DFT results

According to PBEsol, ordered Al₀.₂₅Ga₀.₇₅BiS₂ in P1̄, no. 2 (remark: doubtful) has an electronic DOS in a window of about ±0.4 eV centered on the Fermi energy of 0.124 states/eV per atom. At the HSE06 level, Hf substituting for Zr (site 1 of 2) in Zr3Ir2NiZnAl2 in Cm (1 in 9) shows an electronic DOS in a window of about ±0.4 eV centered on the Fermi energy of 0.447 states/eV per atom. At the HSE06 level, a neutral V vacancy (site 3 of 5) in V12AuGa3 in Pmmm (32-atom cell) shows an electronic DOS in a window of about ±0.4 eV centered on the Fermi energy of 0.848 states/eV per atom. At the PBEsol level, the point defect V(Ir)× in Ir₂TaZr in P4/mmm, no. 123 (32-atom cell) shows an electronic DOS in a window of about ±0.4 eV centered on the Fermi energy of 0.770 states/eV per atom. According to HSE06, I substituting for Te in SnTe2 in Pa-3 (1 in 16) (remark: doubtful: the average over energy may be far from the value at the Fermi level itself, and can even change the other way) has an electronic DOS in a window of about ±0.4 eV centered on the Fermi energy of 0.206 states/eV per atom. At the mBEEF level, Co₇Cr in Fm3̄m, no. 225 shows an electronic DOS in a window of about ±0.4 eV centered on the Fermi energy of 0.745 states/eV per atom, a spin polarization ratio near the Fermi energy of 11.47 % and a max. atomic spin moment ms of 2.129 μ_B. According to r2SCAN+D3(BJ)-ATM, Mo₃W₃TaN₇ in Cm, no. 8 has an electronic DOS in a window of about ±0.4 eV centered on the Fermi energy of 0.473 states/eV per atom. According to PBEsol, ZrY₂CaAs₄ in P2/m, no. 10 has an electronic DOS in a window of about ±0.4 eV centered on the Fermi energy of 0.183 states/eV per atom. At the PBEsol level, Co₉Nb₂Ta in P4/mmm, no. 123 shows an electronic DOS in a window of about ±0.4 eV centered on the Fermi energy of 1.085 states/eV per atom. At the SCAN level, WV₂B₆ in P6/mmm, no. 191 shows an electronic DOS in a window of about ±0.4 eV centered on the Fermi energy of 0.404 states/eV per atom. According to TASK, a neutral vanadium-on-Te antisite defect (site 2 of 4) in VMo₂WTe₈ in Pmm2, no. 25 (24-atom cell) (remark: doubtful) has an electronic DOS in a window of about ±0.4 eV centered on the Fermi energy of 0.282 states/eV per atom, a spin polarization ratio near the Fermi energy of -7.42 %, a cell spin magnetic moment of 2.537 μ_B and a max. atomic spin moment ms of 2.270 μ_B. At the HSE12s level, the point defect V(In)× (next to 3 Ag, 12 Cu and 1 In) in In₃Cu₈Ag in Cm, no. 8 (36-atom cell) shows an electronic DOS in a window of about ±0.4 eV centered on the Fermi energy of 0.292 states/eV per atom. According to r2SCAN, Mo₃Hf in Immm, no. 71 has an electronic DOS in a window of about ±0.4 eV centered on the Fermi energy of 0.637 states/eV per atom, a Hill-averaged shear modulus GH of 83.65 GPa, an isotropic Young's modulus in the Voigt–Reuss–Hill (VRH) scheme of 222.1 GPa, a Poisson's ratio from the Hill-averaged bulk and shear moduli of 0.327, a longitudinal sound velocity vl (polycrystalline) of 5.311 km s⁻¹ and a transverse wave speed cT in a polycrystalline solid of 2.691 km s⁻¹. According to r2SCAN+rVV10, the point defect Mn(Cu) in CuPt₃Ca₂ in R3̄m, no. 166 (1 in 4) has an electronic DOS in a window of about ±0.4 eV centered on the Fermi energy of 0.455 states/eV per atom, a spin polarization ratio near the Fermi energy of 1.20 %, a cell spin magnetic moment of 4.259 μ_B and a max. atomic spin moment ms of 3.975 μ_B. According to optB88-vdW, the point defect Y(La) in Rh₂LaP₂ in Cmme, no. 67 (1 in 6) has an electronic DOS in a window of about ±0.4 eV centered on the Fermi energy of 0.516 states/eV per atom. According to r2SCAN+rVV10, the point defect V(S)× (site 4 of 4) in SnMo₂TaS₈ in P6̄m2, no. 187 (36-atom cell) has an electronic DOS in a window of about ±0.4 eV centered on the Fermi energy of 0.127 states/eV per atom.